## cobalt disilicide (CoSi2) in Fm-3m, no. 225, fluorite phase, (111)[-1-12] shear deformation with the remaining strain components free to relax
r²SCAN results
remark: past the first instability in r2SCAN
volumetric strain at a shear strain of 14%: 0.2 %
volumetric strain at a shear strain of 17.5%: 0.2 %
volumetric strain at a shear strain of 21%: 0.0 %
volumetric strain at a shear strain of 24.5%: -0.1 %
volumetric strain at a shear strain of 28%: -0.5 %
volumetric strain at a shear strain of 31.5%: -0.7 %

## tantalum nitride (TaN) in P-6m2, no. 187, WC prototype, tensile loading in the [0001] direction at fixed hydrostatic pressure P = 4 GPa, other stresses relaxed, stress and strain referenced to equilibrium at P
r²SCAN results
relative change in volume ΔV/V0 under 1% tensile strain: 0.7 %
relative change in volume ΔV/V0 under 2.5% tensile strain: 1.6 %
relative change in volume ΔV/V0 under 5% tensile strain: 3.4 %
relative change in volume ΔV/V0 under 7.5% tensile strain: 5.2 %
relative change in volume ΔV/V0 under 10% tensile strain: 7.1 %
relative change in volume ΔV/V0 under 12.5% tensile strain: 9.0 %

## tungsten (W) in Im-3m, no. 229, fully relaxed (001)[100] shear deformation
r²SCAN results
volumetric strain at a shear strain of 1.4%: 0.0 %
volumetric strain at a shear strain of 3.5%: 0.1 %
volumetric strain at a shear strain of 7%: 0.3 %
volumetric strain at a shear strain of 10.5%: 0.6 %
volumetric strain at a shear strain of 14%: 1.1 %
volumetric strain at a shear strain of 17.5%: 1.7 %

## ruthenium (Ru) in P6_3/mmc, no. 194, relaxed [2-1-10] tensile loading at a fixed hydrostatic pressure of −2 GPa, stress and strain measured from equilibrium at that pressure
r²SCAN results
relative change in volume ΔV/V0 under 13.8% tensile strain: 5.9 %
relative change in volume ΔV/V0 under 15% tensile strain: 6.0 %

## copper (Cu) in Fm-3m, no. 225, fully relaxed (001)[110] shear deformation
r²SCAN results
remark: past the first instability in r2SCAN
volumetric strain at a shear strain of 17.5%: 2.2 %
volumetric strain at a shear strain of 21%: 2.9 %
volumetric strain at a shear strain of 24.5%: 3.6 %
volumetric strain at a shear strain of 28%: 4.3 %

## HfO2 in P21/c, baddeleyite structure, axes a < b < c, β = 100°, in shear on (101) along [010], other stresses relaxed
r²SCAN results
volumetric strain at a shear strain of 1.4%: 0.0 %
volumetric strain at a shear strain of 3.5%: 0.1 %
volumetric strain at a shear strain of 7%: 0.6 %
volumetric strain at a shear strain of 10.5%: 1.2 %
volumetric strain at a shear strain of 14%: 2.0 %
volumetric strain at a shear strain of 15.8%: 2.5 %

## gallium arsenide (GaAs) in F-43m, no. 216, biaxial tension, εxx = εyy, σzz = 0, z ⊥ (110)
r²SCAN results
volume strain εV at 12% in-plane biaxial strain: 21.2 %
volume strain εV at 14% in-plane biaxial strain: 25.2 %
volume strain εV at 16% in-plane biaxial strain: 29.3 %
volume strain εV at 18% in-plane biaxial strain: 33.5 %
volume strain εV at 20% in-plane biaxial strain: 37.9 %

## platinum (Pt) in Fm-3m, no. 225, fully relaxed (001)[110] shear deformation
r²SCAN results
remark: a lower, probably false magnetic state was set aside; past the first instability in r2SCAN
volumetric strain at a shear strain of 7%: 0.4 %
volumetric strain at a shear strain of 10.5%: 0.8 %
volumetric strain at a shear strain of 11.4%: 0.9 %
volumetric strain at a shear strain of 12.2%: 1.1 %
volumetric strain at a shear strain of 14%: 1.4 %
volumetric strain at a shear strain of 15.8%: 1.7 %

## ruthenium aluminide (RuAl) in Pm-3m, no. 221, relaxed [100] tensile loading at a fixed hydrostatic pressure of −2 GPa, stress and strain measured from equilibrium at that pressure
r²SCAN results
relative change in volume ΔV/V0 under 1% tensile strain: 0.4 %
relative change in volume ΔV/V0 under 2.5% tensile strain: 0.9 %
relative change in volume ΔV/V0 under 5% tensile strain: 1.9 %
relative change in volume ΔV/V0 under 7.5% tensile strain: 3.0 %
relative change in volume ΔV/V0 under 10% tensile strain: 4.0 %
relative change in volume ΔV/V0 under 12.5% tensile strain: 5.1 %

## Si3N4 in P63/m, β-Si3N4-type structure, in shear on (01-10) along [2-1-10], other stresses relaxed
r²SCAN results
remark: past the peak, where the crystal may have given way
volumetric strain at a shear strain of 20.6%: -2.3 %

## aluminum nitride (AlN) in P6_3mc, no. 186, ordered alloy with Fe on 1 of 8 Al sites, wurtzite, charge-neutral Al7FeN8 supercell, space group P3m1, (10-10)[-12-10] shear, other stress components relaxed
r²SCAN results
volumetric strain at a shear strain of 1.4%: 0.0 %
volumetric strain at a shear strain of 3.5%: 0.0 %
volumetric strain at a shear strain of 7%: -0.1 %
volumetric strain at a shear strain of 10.5%: -0.4 %
volumetric strain at a shear strain of 14%: -0.7 %
volumetric strain at a shear strain of 17.5%: -1.2 %

## NbN in Fm-3m, in tension along [100], other stresses relaxed
r²SCAN results
remark: in r2SCAN the structure is unstable, or nearly so, even before it's strained
relative change in volume ΔV/V0 under 15% tensile strain: 9.4 %

## Ta in Im-3m, in shear on (123) along [11-1], other stresses relaxed
r²SCAN results
volumetric strain at a shear strain of 11.4%: 0.4 %
volumetric strain at a shear strain of 12.2%: 0.5 %
volumetric strain at a shear strain of 14%: 0.6 %
volumetric strain at a shear strain of 17.5%: 1.1 %
volumetric strain at a shear strain of 21%: 1.5 %
volumetric strain at a shear strain of 23%: 1.7 %

## gold (Au) in Fm-3m, no. 225, fully relaxed (111)[11-2] shear deformation
r²SCAN results
volumetric strain at a shear strain of 17.5%: 0.5 %

## silicon carbide (SiC) in P6_3mc, no. 186, 4H, biaxial tension, εxx = εyy, σzz = 0, z ⊥ (10-10)
r²SCAN results
volume strain εV at 12% in-plane biaxial strain: 22.3 %
volume strain εV at 14% in-plane biaxial strain: 26.3 %

## nickel monosilicide (NiSi) in Pnma, no. 62, MnP structure with b < a < c, sheared on the (001) plane in the [010] direction, remaining stresses relaxed to zero
r²SCAN results
volumetric strain at a shear strain of 10.9%: 1.3 %
volumetric strain at a shear strain of 11.4%: 1.4 %
volumetric strain at a shear strain of 12.2%: 1.7 %
volumetric strain at a shear strain of 14%: 1.8 %

## rhodium (Rh) in Fm-3m, no. 225, relaxed [100] tensile loading at a fixed hydrostatic pressure of −2 GPa, stress and strain measured from equilibrium at that pressure
r²SCAN results
remark: run without spin, though a magnetic state lies lower at the highest stress; past the first instability in r2SCAN
relative change in volume ΔV/V0 under 27.5% tensile strain: 13.0 %
relative change in volume ΔV/V0 under 30% tensile strain: 14.5 %
relative change in volume ΔV/V0 under 32.5% tensile strain: 15.9 %
relative change in volume ΔV/V0 under 35% tensile strain: 17.4 %

## Ge in Fd-3m, in biaxial tension in (110), equal strains in the plane, free along its normal
r²SCAN results
volume strain εV at 12% in-plane biaxial strain: 21.3 %
volume strain εV at 14% in-plane biaxial strain: 25.2 %
volume strain εV at 16% in-plane biaxial strain: 28.4 %
volume strain εV at 18% in-plane biaxial strain: 31.1 %

## NiAl in Pm-3m, in biaxial tension in (110), equal strains in the plane, free along its normal
r²SCAN results
volume strain εV at 0.8% in-plane biaxial strain: 1.1 %
volume strain εV at 2% in-plane biaxial strain: 2.7 %
volume strain εV at 4% in-plane biaxial strain: 5.4 %
volume strain εV at 6% in-plane biaxial strain: 8.0 %
volume strain εV at 8% in-plane biaxial strain: 10.4 %
volume strain εV at 10% in-plane biaxial strain: 12.6 %

## strontium titanate (SrTiO3) in Pm-3m, no. 221, Pm-3m perovskite, shear plane (110), shear direction [1-10], all other stresses zero
r²SCAN results
remark: in r2SCAN the structure is unstable, or nearly so, even before it's strained
volumetric strain at a shear strain of 1.4%: 0.0 %
volumetric strain at a shear strain of 3.5%: 0.1 %
volumetric strain at a shear strain of 7%: 0.5 %
volumetric strain at a shear strain of 10.5%: 1.2 %
volumetric strain at a shear strain of 14%: 2.2 %
volumetric strain at a shear strain of 17.5%: 3.3 %

## silica (SiO2) in P3_121, no. 152, α-quartz structure, (11-20)[0001] shear, all other stress components relaxed
r²SCAN results
remark: the indices depend on the axes' setting, which may be turned 180° about c from the usual one
volumetric strain at a shear strain of 1.4%: 0.0 %
volumetric strain at a shear strain of 3.5%: 0.1 %
volumetric strain at a shear strain of 7%: 0.5 %
volumetric strain at a shear strain of 8.8%: 0.9 %
volumetric strain at a shear strain of 9.6%: 1.4 %
volumetric strain at a shear strain of 10.1%: 1.8 %

## gallium nitride (GaN) in P6_3mc, no. 186, wurtzite, uniaxial tension along [2-1-10], all other stress components relaxed
r²SCAN results
relative change in volume ΔV/V0 under 27.5% tensile strain: 6.4 %

## silicon (Si) in Fd-3m, no. 227, ordered alloy with O on 1 of 16 Si sites, neutral orthorhombic Imm2 Si15O under [11-2] shear loading on (111), otherwise stress-free
r²SCAN results
remark: the cell distorts with no load, and only one orientation of that was followed
volumetric strain at a shear strain of 1.4%: 0.0 %
volumetric strain at a shear strain of 3.5%: 0.0 %
volumetric strain at a shear strain of 7%: 0.0 %
volumetric strain at a shear strain of 10.5%: -0.2 %
volumetric strain at a shear strain of 14%: -0.5 %
volumetric strain at a shear strain of 17.5%: -0.8 %

## InP in F-43m, in tension along [210], other stresses relaxed
r²SCAN results
relative change in volume ΔV/V0 under 1% tensile strain: 0.4 %
relative change in volume ΔV/V0 under 2.5% tensile strain: 0.9 %
relative change in volume ΔV/V0 under 5% tensile strain: 1.9 %
relative change in volume ΔV/V0 under 7.5% tensile strain: 2.8 %
relative change in volume ΔV/V0 under 10% tensile strain: 3.7 %
relative change in volume ΔV/V0 under 12.5% tensile strain: 4.5 %

## MoSi2 in I4/mmm, C11b structure, in biaxial tension in (110), equal strains in the plane, free along its normal
r²SCAN results
remark: past the first instability in r2SCAN
volume strain εV at 10% in-plane biaxial strain: 17.4 %
volume strain εV at 12% in-plane biaxial strain: 21.0 %
volume strain εV at 14% in-plane biaxial strain: 24.5 %
volume strain εV at 16% in-plane biaxial strain: 27.8 %
volume strain εV at 18% in-plane biaxial strain: 30.8 %

## platinum dialuminide (PtAl2) in Fm-3m, no. 225, CaF2 prototype, tensile axis ∥ [100], all other σij = 0
r²SCAN results
remark: past the first instability in r2SCAN
relative change in volume ΔV/V0 under 10% tensile strain: 2.0 %
relative change in volume ΔV/V0 under 12.5% tensile strain: 2.3 %
relative change in volume ΔV/V0 under 15% tensile strain: 2.8 %
relative change in volume ΔV/V0 under 17.5% tensile strain: 3.2 %
relative change in volume ΔV/V0 under 20% tensile strain: 3.7 %
relative change in volume ΔV/V0 under 22.5% tensile strain: 4.4 %

## tungsten disilicide (WSi2) in I4/mmm, no. 139, C11b crystal, compressed along [110], cell otherwise free to relax
r²SCAN results
remark: past the first instability in r2SCAN
(V − V0)/V0 at 16% strain in compression: -8.4 %
(V − V0)/V0 at 17.4% strain in compression: -7.8 %
(V − V0)/V0 at 18% strain in compression: -7.6 %
(V − V0)/V0 at 19% strain in compression: -7.0 %
(V − V0)/V0 at 20% strain in compression: -5.6 %

## aluminum (Al) in Fm-3m, no. 225, fully relaxed (110)[001] shear deformation
r²SCAN results
volumetric strain at a shear strain of 1.4%: 0.0 %
volumetric strain at a shear strain of 3.5%: 0.1 %
volumetric strain at a shear strain of 7%: 0.5 %
volumetric strain at a shear strain of 10.5%: 1.2 %
volumetric strain at a shear strain of 14%: 2.1 %
volumetric strain at a shear strain of 17.5%: 3.3 %

## lithium tantalate (LiTaO3) in R3c, no. 161, structure type LiNbO3, shear plane (0001), shear direction [2-1-10], other σij = 0
r²SCAN results
volumetric strain at a shear strain of 15.8%: 4.1 %
volumetric strain at a shear strain of 17.5%: 5.6 %

## carbon (C) in Fd-3m, no. 227, uniaxial strain ⊥ (111), zero transverse strain
r²SCAN results
relative change in volume ΔV/V0 under 1.2% tensile strain: 1.2 %
relative change in volume ΔV/V0 under 3% tensile strain: 3.0 %
relative change in volume ΔV/V0 under 6% tensile strain: 6.0 %
relative change in volume ΔV/V0 under 9% tensile strain: 9.0 %
relative change in volume ΔV/V0 under 12% tensile strain: 12.0 %
relative change in volume ΔV/V0 under 12.8% tensile strain: 12.8 %

## iridium (Ir) in Fm-3m, no. 225, tensile loading in the [110] direction, uniaxial stress state
r²SCAN results
remark: past the first instability in r2SCAN
relative change in volume ΔV/V0 under 8.8% tensile strain: 4.1 %
relative change in volume ΔV/V0 under 10% tensile strain: 4.4 %
relative change in volume ΔV/V0 under 11.2% tensile strain: 4.7 %
relative change in volume ΔV/V0 under 12.5% tensile strain: 4.9 %

## niobium trialuminide (NbAl3) in I4/mmm, no. 139, D022 structure, in tension along [110], other stresses relaxed
r²SCAN results
relative change in volume ΔV/V0 under 15% tensile strain: 10.9 %
relative change in volume ΔV/V0 under 17.5% tensile strain: 12.5 %
relative change in volume ΔV/V0 under 20% tensile strain: 14.0 %
relative change in volume ΔV/V0 under 22.5% tensile strain: 15.3 %
relative change in volume ΔV/V0 under 25% tensile strain: 15.4 %